First-principles data

Ga2O3 [C2/m], β-gallia-type structure, axes b < c < a, β = 104°, in tension along [101], other stresses relaxed; r2SCAN meta-GGA; ε_trans along [010] at ε_axial = +1% -0.3 %; ε_trans along [010] at ε_axial = +2.5% -0.7 %; ε_trans along [010] at ε_axial = +5% -1.3 %; ε_trans along [010] at ε_axial = +7.5% -1.9 %; ε_trans along [010] at ε_axial = +8.8% -2.2 %; ε_trans along [010] at ε_axial = +10% -2.5 %
AlN [P63mc], wurtzite structure, in tension along [10-11], other stresses relaxed; r2SCAN meta-GGA; lateral strain normal to both the tensile axis and [-12-10] at 1% elongation -0.3 %; lateral strain normal to both the tensile axis and [-12-10] at 2.5% elongation -0.7 %; lateral strain normal to both the tensile axis and [-12-10] at 5% elongation -1.3 %; lateral strain normal to both the tensile axis and [-12-10] at 7.5% elongation -2.1 %; lateral strain normal to both the tensile axis and [-12-10] at 10% elongation -2.8 %; lateral strain normal to both the tensile axis and [-12-10] at 12.5% elongation -3.6 %
monoclinic HfO2 [P21/c], baddeleyite form with β = 100° and a < b < c, compressive strain applied along [001], remaining strain components free to relax; r2SCAN meta-GGA (remark: the structure may change to another form before the highest stress; past the first instability in r2SCAN); transverse strain ε_⊥ orthogonal to [010] and the load under an applied compressive strain of 26% 6.5 %; transverse strain ε_⊥ orthogonal to [010] and the load under an applied compressive strain of 27% 7.3 %; transverse strain ε_⊥ orthogonal to [010] and the load under an applied compressive strain of 28% 8.2 %; transverse strain ε_⊥ orthogonal to [010] and the load under an applied compressive strain of 30% 9.8 %
hexagonal SiC [P63mc], 4H polytype, [2-1-10] uniaxial tension, all other stress components zero; r2SCAN meta-GGA; lateral strain normal to both the tensile axis and [0001] at 30% elongation -7.2 %; lateral strain normal to both the tensile axis and [0001] at 32.5% elongation -8.1 %; lateral strain normal to both the tensile axis and [0001] at 35% elongation -9.0 %; lateral strain normal to both the tensile axis and [0001] at 37.5% elongation -10.1 %